DFT results

Formula & Symmetry & Case & Functional & Remark & Result \\
\hline
TiVS4 & - & sheet & GGA-PBEsol & - & density of states within about 0.2 eV of the Fermi level 0.550 states/eV per atom; spin polarisation near the Fermi level 8.93 % \\
GeTiN$_2$ & R$\bar{3}$m & pressurized to 15 GPa & WC & doubtful & density of states within about 0.2 eV of the Fermi level 0.207 states/eV per atom \\
PbSi$_3$C$_2$Ge$_2$ & Amm2 & - & MS2 & - & density of states within about 0.2 eV of the Fermi level 0.226 states/eV per atom \\
rock-salt zirconium nitride & - & +2% axial strain in the [110] direction & GGA-PBEsol & - & density of states within about 0.2 eV of the Fermi level 0.326 states/eV per atom; mean Fermi velocity 10.20 10⁵ m/s; energy relative to the unstrained cell 4.380 meV/atom; uniaxial stress, positive in tension 6.612 GPa \\
fluorite-type cobalt disilicide & - & - & GGA-PBE & - & density of states within about 0.2 eV of the Fermi level 0.350 states/eV per atom; mean Fermi velocity 7.387 10⁵ m/s \\
GeSi$_4$C$_4$Sn & R3m & (0001) biaxial strain, ε = +1.6% & revPBE+D3(BJ) & - & density of states within about 0.2 eV of the Fermi level 0.108 states/eV per atom; mean in-plane stress, positive in tension 4.860 GPa \\
RuCoNiSi$_6$ & P3m1 & under +0.75% shear between [11$\bar{2}$0] and [0001] & GGA-PBEsol & - & density of states within about 0.2 eV of the Fermi level 0.351 states/eV per atom; energy relative to the unstrained cell 0.117 meV/atom; shear stress 0.394 GPa \\
HfNbN2 & C2/m & +2.4% uniaxial strain along [100], other dimensions held & GGA-PBEsol & - & density of states within about 0.2 eV of the Fermi level 0.348 states/eV per atom \\